When a surface Hf atom (bonded to 6 O, and to Si of the adsorbate; 1.3 Å below the adsorbate-free surface's top heavy atom) beside reacted Si2H6 (split into SiH3 (on O) and SiH3 (on Hf)) on clean m-HfO2(-111) (coverage 0.76 per nm²) is calculated with r²SCAN on r²SCAN+rVV10 geometries (remark: other products may be lower), the Bader effective charge of hafnium in the ground state is 2.52 e and the Bader atomic charge q(Hf) in the core-hole final state, hole charge counted is 2.52 e.